Computed values

triclinic Ba2PN3 in P-1 | DFT-r2SCAN | compression modulus: 81 GPa
tetragonal Al4Ir5Fe in P4/mmm | DFT-r2SCAN | compression modulus: 252 GPa